With r2SCAN, we obtain for CdMg6Se3Te4 (R3m, No. 160) an enthalpy of formation of -1.13 eV/atom. With r2SCAN, we obtain for C2HfSi (R3m, No. 160) an enthalpy of formation of -0.15 eV/atom.